Calculated properties

crystal	symmetry	system	theory	remark	semilocal electron affinity χ = E_vac − EC [eV]	semilocal ionisation potential IP = E_vac − EV [eV]
rubidium lanthanum tungstate	C2/m	(110) face	r2SCAN+rVV10	-	2.13	6.25
In₂AlP₃	I4̄m2	(116) face	DFT (r2SCAN)	-	3.71	5.50
CuCdGaS3	Cm	(010) surface	r2SCAN+rVV10	-	4.35	5.02
ordered GaSe₀.₅S₀.₅	P3̄m1	(0001) face	r2SCAN+rVV10	-	3.96	5.68
CdCN2	R-3m	(01-12) surface	r2SCAN+rVV10	-	2.50	5.25
B3 magnesium telluride	-	(110) face	r2SCAN+rVV10	-	3.02	6.11
PbLaCuS3	Pnma	(001) surface	r2SCAN+rVV10	from the mean of two faces 0.3 eV apart	3.41	5.12
AgAlTe2	I-42d	(110) surface	r2SCAN+rVV10	-	3.67	5.38
KNbOI₄	C2	(100) face	r2SCAN+rVV10	-	5.40	6.24
TlAsSe3	P21	(001) surface	r2SCAN+rVV10	-	4.32	5.49
Sc₃Si₆N₁₁	P4bm	(110) face	r2SCAN+rVV10	the crystal distorts in a learned potential	1.63	4.36
weberite-type La3TaO7	Cmcm	(101) surface	r2SCAN+rVV10	-	2.13	6.07
K₆BaBr₈	Fm3̄m	(100) face	r2SCAN+rVV10	-	1.37	6.51
calcium zirconium phosphate	R3̄	(0001) face	r2SCAN+rVV10	-	2.68	7.78
zinc-blende BP	F-43m	(110) surface	DFT (r2SCAN)	-	4.27	5.68
α-sodium aluminum dioxide	-	(101̄4) face	r2SCAN+rVV10	-	-0.37	5.55
Cs₂AgAl₃F₁₂	R3̄m	(011̄2) face	r2SCAN+rVV10	from the mean of two faces 0.6 eV apart; about 0.3 eV less on a face of like energy; a learned potential puts a cut that couldn't be used 0.06 J/m² lower	2.21	6.45
Li2CaGeO4	I-42m	(001) surface	DFT (r2SCAN)	-	0.23	5.35
dialuminum tritelluride	Cc	(010) face	r2SCAN+rVV10	-	3.45	5.22
MgSiO3 post-perovskite	Cmcm	(112) surface	r2SCAN+rVV10	-	1.61	7.70
MgSc₂Te₄	Fd3̄m	(100) face	r2SCAN+rVV10	about 0.4 eV less on a face of like energy	4.90	5.65
CaFe2O4-type strontium yttrate	-	(001) face	r2SCAN+rVV10	-	1.44	5.69
ScCl3	R-3	(0001) surface	r2SCAN+rVV10	-	4.26	8.34
CsCuO	Cmcm	(110) face	DFT (r2SCAN)	-	0.33	1.65